r2SCAN meta-GGA predicts that boron incorporated on the silicon sublattice next to the potassium interstitial in alpha-quartz SiO₂ (P3₂21, #154) (charge 0, C1 symmetry, local vibrational mode: the highest of 2, in a phonon gap) (remark: its lab check passed, but had no case like this; the structure may be metastable in r2SCAN) has a harmonic vibrational frequency shift on substituting ¹⁰B for the defect's ¹¹B of 11.1 cm^-1. HSE06-D3(BJ)//r2SCAN+rVV10 gives the reaction H2O(g) + H* → OH* + H2(g) (exchange with a surface group; the molecule's H atom bonds to the surface group's H atom, and the rest of the molecule stays on the surface) at a surface Ga atom on H-covered GaN(0001) (H on three top atoms in four, 1.05 nm² cell) (remark: not checked against measurements; a higher saddle may lie on the way; the saddle covers only part of the step) a forward reaction barrier from the adsorbed state of 1.04 eV, a ΔETS with reactants at infinite separation as reference of -0.30 eV and a barrier for the back reaction of the adsorbed products of 0.23 eV. r2SCAN-D4//ωB97X-D3(BJ) predicts that gaseous N(OH) (name: hydroxonitrogen) (remark: not checked against measurements) has an IP_vert of 10.54 eV and an adiabatic ionization potential of 9.95 eV. rev-vdW-DF2 on r2SCAN+rVV10 geometries gives one NH3 molecule in methylated silica glass (SiCOH) with equal numbers of methyl groups and Si atoms (simulation cell Si₂₂C₂₂O₃₃H₆₆) (at the limiting aperture of a single model cell, centered 1.79 Å from the closest atom of the undeformed glass, with a nearest contact of 2.21 Å from diffusant H to network H) (remark: not checked against measurements; the glass is a bond-switching model; what the saddle joins is unconfirmed; the barrier is only a lower bound for its path; a lower path may be missing) a percolation barrier for permeation through the glass, measured from the free gas of 0.07 eV and a percolation barrier for diffusion through the glass, measured from the deepest site of 0.52 eV. PBE0-D3(BJ)//ωB97X-D3(BJ) predicts that the ZrClF₃···Al(CH₃)₂F product complex formed by gas-phase ligand exchange between ZrF₄ and Al(CH₃)₂Cl (S = 0) (remark: not checked against measurements) has an enthalpy relative to the separated reactants at 298 K of -132.5 kJ mol⁻¹. PBE0-D3(BJ)//ωB97X-D3(BJ) gives the gas-phase dissociative electron attachment e⁻ + AlMe2F → AlMe2 + F⁻ (remark: not checked against measurements) an Eth (thermochemical, 0 K) of 3.44 eV. HSE06-D3(BJ)//r2SCAN+rVV10 predicts that the reaction O-H* + Mo(PhEt)2 → O-Mo(PhEt)(PhEt·H)* (Mo(PhEt)2 = bis(ethylbenzene)molybdenum) at a full inhibitor layer of butylphosphonic acid (bound by BuPO3H2 + OH* → PC4H10O3* + H2O; 5.4 per nm²), less one molecule per cell, on amorphous Al2O3 with 7.2 OH per nm² (1.11 nm² cell) (remark: not checked against measurements; from a constrained structure, not a true saddle; one patch of a glass that a learned potential made; the reference layer relaxed to a lower form; the slab has a lower form) has a ΔE‡ relative to the separated reactants of 8.03 eV and a change in transition-state energy on inhibition, inhibited minus uninhibited, most favourable site on each surface of 7.67 eV. GGA-PBEsol predicts that Cu_3/c-TaN(100) (clean surface, distorted cubic substrate) (most stable isomer not lying flat on the surface) (remark: a soft, vacancy-free slab, unlike the real crystal) has a smallest Cu-Cu separation within the cluster of 2.27 angstrom, a shortest interatomic distance to N in the surface of 1.88 angstrom, a Bader charge transfer from the cluster to the support (positive when the cluster loses electrons) of -0.09 e, a cluster net spin magnetic moment from Hirshfeld analysis of 0.0 μB and an E_adh (vs. isolated cluster at its as-adsorbed geometry, positive if bound) of 4.38 eV. r2SCAN ΔSCF predicts that an In atom (with a share of the trapped electrons; neighbours O at 2.09, 2.27, 2.28 and 2.39 Å; nearest metal Zn at 2.77 Å; 1.59 Å from the defect) at an O vacancy (charge 0; the missing O was bonded to 1 In, 1 Ga and 2 Zn; nearest metals In at 1.6 Å, Zn at 1.8 Å, Ga at 2.3 Å, Zn at 2.8 Å and Ga at 3.4 Å) in a-InGaZnO₄ (cooling rate 270 K/ps) (remark: not checked against measurements; a learned potential made the glass) has a ΔEB(In 3d) with respect to the pristine-film In average of -0.29 eV. r2SCAN+rVV10 gives AlMe2Cl adsorbed on bare C54-TiSi2(001) (adsorbed without dissociation, 0.64/nm²) (remark: the thin slab distorts; the surface is metastable, as it has a lower form; at best metastable, as a reacted form is lower in r2SCAN+rVV10) a net Bader charge of the adsorbate of -0.05 e and a work function change upon adsorption of 0.08 eV. GGA-PBEsol predicts that diffusion of interstitial aluminum in sinoite (Si₂N₂O) (path: the lowest for long-range travel along one line, charge +1) (remark: not checked against measurements) has a diffusion barrier of 0.51 eV, an activation volume for migration (positive when the barrier increases with pressure) of -0.4 Å³, a strain derivative of the migration barrier for biaxial strain in the (001) plane (tensile positive) of -43 meV/% and a strain coefficient of the migration energy under uniaxial tension along [100] of 7 meV/%. PBEsol ΔSCF on r2SCAN+rVV10 geometries predicts that a Si atom (bonded to 2 N and 2 C) of intact adsorbed SiMe2(NMe2)2 on bare TiN(100) surface (areal coverage of 0.86 per square nanometer) (remark: not checked against measurements; the hole is probably overscreened in this small cell) has a core-level Si 2p3/2 binding-energy shift (relative to Si bonded to 2 N and 2 C in gaseous SiMe2(NMe2)2, after adding the adsorbate-free surface's work function) of -0.10 eV. rev-vdW-DF2 gives an ordered monolayer of the thiol C10H5F17S (R-SH → RS* + H*, R = 1H,1H,2H,2H-perfluorodecyl, H* on a surface anion) on bare Cu₂O(111) surface (remark: not checked against measurements; a non-stoichiometric surface may be more stable; a small difference, which magnifies errors; at one density or more, includes a rearrangement of the surface) a differential reaction energy per molecule from 1.61 to 2.15 molecules/nm² (negative = favorable) of -2.9 eV and a differential reaction energy per molecule from 2.15 to 3.23 molecules/nm² (negative = favorable) of -1.9 eV. ωB97M-V predicts that the gas-phase reaction CdH2 → Cd + H2 (remark: spin-contaminated) has a magnitude of the imaginary frequency at the transition state of 435 cm^-1, a shortest Cd-H distance in the transition state (breaking bond) of 1.778 Å, a longest Cd-H distance in the transition state (breaking bond) of 1.955 Å and a rTS(H-H, forming) of 1.776 angstrom. rev-vdW-DF2 predicts that CH₃CH_ads on ruthenium (101̄5) (remark: this method missed its lab check) has a formation energy (reference species: CH₄(g), H₂(g)) of 0.89 eV. r2SCAN+rVV10 gives titanium-doped o-Hf₀.₅Zr₀.₅O₂ (Pbcn), dopant content 6.25% of cation sites (zero stress, one Hf₁₅Zr₁₅Ti₂O₆₄ special quasirandom structure (SQS)) an effective coordination number of oxygen of 2.9 and an average bond length of O of 2.077 angstrom. RPBE//rev-vdW-DF2 predicts that an adlayer of TiCp on Al-terminated Al3Ti(110) (slab cell with a surface area of 1.87 nm²) (remark: not checked against measurements; the program warned about an electronic state) has an average formation energy per adsorbate with respect to solid Ti, CH₄ gas and H₂ gas, 1.6 adsorbates/nm² of 5.06 eV, an average formation energy per adsorbate with respect to solid Ti, CH₄ gas and H₂ gas, 3.7 adsorbates/nm² of 5.66 eV and an average formation energy per adsorbate with respect to solid Ti, CH₄ gas and H₂ gas, 4.3 adsorbates/nm² of 5.90 eV. RPBE on r2SCAN+rVV10 geometries gives a shorted capacitor of polar (Pca21) Hf0.5Zr0.5O2 (001) between Ti-ended TiN(111) electrodes (8 cation planes thick, ordered alloy, rock-salt TiN strained to fit the film, abrupt single-domain model, polarization counted from cubic fluorite, with 1/2 N added for each outermost cation at its top interface) (remark: not checked against measurements; a band edge is near the Fermi level in r2SCAN+rVV10, so carriers may spill into the film) a ΔΦBn (mean of top and bottom interfaces, up minus down polarization) of -0.22 eV. DFT-LDA predicts that polar orthorhombic (Pca2_1) Hf₀.₅Zr₀.₅O₂, La on 3.12% of cation sites, Al on 3.12% of cation sites, compensating O vacancies on 1.56% of O sites (cell relaxed to zero stress, single Hf₁₅Zr₁₅LaAlO₆₃ SQS, all units switched together via the tetragonal structure) (remark: not checked against measurements; the tetragonal structure is distorted) has a ΔEsw (switching barrier) of 44.5 meV per formula unit, an energy of the switched state relative to the initial state, with the dopant sites unchanged of 24.4 meV per formula unit and a Psp (half the switching charge along c) of 50.4 μC/cm². DFT-LDA gives tetragonal P42/nmc HfO₂ with Y and Ta substituting 6.25% and 6.25% of the cations, respectively (epitaxial constraint: polar phase (001), biaxial strain -2%, orientation of lowest energy for this phase, 1 SQS, Hf₂₈Y₂Ta₂O₆₄) (remark: not checked against measurements; the tetragonal cell is distorted, and is tetragonal only on average) a shortest axis of the pseudocubic unit cell of 4.889 angstrom, a second-longest pseudocubic lattice parameter of 5.085 angstrom and a longest pseudocubic lattice parameter of 5.182 angstrom. r2SCAN on r2SCAN+rVV10 geometries predicts that a surface Co atom (bonded to 7 Si, and to W of the adsorbate; 0.2 Å below the adsorbate-free surface's top heavy atom) beside reacted WF6 (split into F5W (on Co and Si) and F (on Si)) on clean Si-Co-Si trilayer-terminated CoSi₂(111) (areal coverage of 0.91 per square nanometer) (remark: other products may be lower) has an initial-state Bader charge of Co (no core hole) of -1.06 e and a final-state Bader charge of Co, including the core-hole charge of -0.84 e. ωB97X-D3(BJ) gives the gas-phase protolysis WCl6 + HI → WCl5I + HCl an entropy of activation at 298 K with respect to the free reactants (singlet channel, 1 bar standard state) of -123.9 J/(mol K) and a zero-point energy correction to the activation enthalpy from separated reactants (singlet pathway) of 0.1 kJ mol⁻¹. r2SCAN on r2SCAN+rVV10 geometries predicts that a surface Ge atom (bonded to H and 2 Ge, and to Hf of the adsorbate; 0.2 Å above the adsorbate-free surface's top heavy atom) beside reacted Hf(OMe)4 (inserted into a surface Ge-Si bond) on Si₀.₅Ge₀.₅(100)-(2×1):H with one H per dimer atom (areal coverage of 0.82 per square nanometer) (remark: one random arrangement of the alloy; other products may be lower) has an initial-state Bader charge of Ge (no core hole) of -0.03 e and a final-state Bader charge of Ge, including the core-hole charge of -0.17 e. optB88-vdW//rev-vdW-DF2 gives the reaction SiH3F* → SiH3* + F* on Si-terminated tetragonal MoSi2(112) (remark: the same calculation in rev-vdW-DF2 missed its lab check) an activation energy from the adsorbed reactant of 0.72 eV and an ETS relative to the gas-phase reactant of 0.39 eV. GGA-PBEsol predicts that a free-standing 0.79 nm thick (0001) film of Co (P63/mmc) (4 atomic layers) (remark: not checked against measurements) has an energy per atom relative to the bulk crystal at 0 K of 0.408 eV per atom and an excess energy per unit nominal surface area at 0 K of 2.51 J/m^2. ωB97M-V//ωB97X-D3(BJ) gives the gas-phase dissociative ionization e⁻ + Hacac → CH3CCHC(O)CH3 + OH⁺ + 2 e⁻ (parent molecule: acetylacetone (enol)) an Eth (thermochemical, 0 K) of 18.15 eV. LAK ΔSCF on r2SCAN geometries predicts that an O atom (neighbours Ga at 1.86 Å (which has 4 O), Ga at 2.02 Å (6 O), Ga at 2.13 Å (5 O), Ga at 2.20 Å (4 O); 2.82 Å from the defect) at an O vacancy holding two H (charge 0; as two H on metals; the missing O was bonded to 1 In and 2 Ga; nearest metals Ga at 2.1 Å, Ga at 2.4 Å, In at 2.5 Å, Ga at 2.9 Å and Ga at 3.3 Å) in amorphous In-Ga-Zn oxide (In:Ga:Zn = 1:4:1) (remark: not checked against measurements; a learned potential made the glass) has a ΔEB(O 1s) with respect to the pristine-film O average of -0.12 eV. r2SCAN + spin-orbit coupling predicts that the Pd-In compound Pd₂In₃ (P3̄m1, #164) (remark: not checked against measurements) has a ρλ along the a axis at constant λ of 13.3 ×10⁻¹⁶ Ω m², a ρ₀λ product along c (constant mean free path approximation) of 19.6 ×10⁻¹⁶ Ω m² and a (ρ₀λ)_avg, average over transport directions, constant mean free path of 14.9 ×10⁻¹⁶ Ω m². r2SCAN+rVV10 predicts that a free-standing (010) film of 2 cation layers cut from polar orthorhombic (Pca21) HfO2 (polar axis c, bare) (remark: not checked against measurements) has a mean cation q_Bader (cation layer 1 from the surface, two-face average) of 2.55 e. r2SCAN+rVV10 gives tetragonal (P42/nmc) HfO2 with Ba on 3.12% of the cation sites and compensating vacancies on 1.56% of the O sites (clamped to the polar phase's (001) plane at +2% biaxial strain, in its own lowest orientation, one quasi-random Hf31BaO63 cell) (remark: not checked against measurements; the tetragonal cell is distorted, and is tetragonal only on average) an average ion-clamped dielectric constant ε∞ of 4.66. rev-vdW-DF2 gives the band of the bend of SiH bonded to three Si (8 modes per cell) at the reacting site before the step Si-H* + RuCp2 → Si-Ru(C5H5)* + CpH on H-terminated Si(100)-(2×1) (one H per dimer atom) (1.2 nm² per periodic cell) (remark: not checked against measurements) an absolute IR intensity A per cell (E-field perpendicular to the surface) of 0.8 km/mol. r2SCAN meta-GGA predicts that cleavage through a sheet of interstitial H in the (10-10) plane of Si₃N₄ (P6₃/m, #176) (β-Si3N4-type structure, 9.06 H per nm² or 2 per primitive cell of the plane, neutral cell, cut between atomic planes 1.24 Å apart, with Si outermost on both sides, with H in the crystal before cleaving) has a net Bader charge of hydrogen, the lower of its 2 different values of -0.70 e, a net Bader charge of hydrogen, the higher of its 2 different values of 0.43 e, a shortest H-N interatomic distance of 1.009 angstrom, a sheet-normal dilatation of 0.47 angstrom and a shortest H-Si interatomic distance of 1.436 angstrom.